Computed values

Formula  Symmetry  Case  Method  Remark  Result
IrCu₂Al₄ intermetallic  Cmmm, no. 65  -  r²SCAN+SOC  doubtful: it includes the strain energy of another functional's geometry  E_f -0.52 eV per atom
Sr₂Ga₂Bi intermetallic  Cmmm, no. 65  -  HSE  doubtful: it includes the strain energy of another functional's geometry  E_f -0.59 eV per atom
cadmium metagermanate (CdGeO₃)  R3̄c, no. 167  at the lattice parameters of ZnGeO₃  r²SCAN+D3(BJ)  -  calculated smallest valence-to-conduction band gap at the same k-point 2.657 eV
sodium chromium hafnium telluride NaCrHfTe₄  Cm, no. 8  in the ferromagnetic phase  r²SCAN+rVV10  -  magnetic moment 0.43 μB per atom